DFT results

1. ordered Ba0.5Sr0.5IrO3 (P3m1): rev-vdW-DF2 DOS within ~0.2 eV of EF 0.519 states/eV per atom
2. SnPbAs2 (R3m), applied [11-20]–[1-100] shear of +1.2%: r2SCAN+rVV10 DOS within ~0.2 eV of EF 0.418 states/eV per atom, average Fermi velocity 7.864 10⁵ m/s, E_strained − E_unstrained 0.369 meV/atom, shear stress 0.387 GPa